r2SCAN predicts that SrLu2O4 [Fd-3m, cubic] has an average self-force constant of Sr of 151 N/m, an average self-force constant of Lu of 238 N/m and an average self-force constant of O of 160 N/m.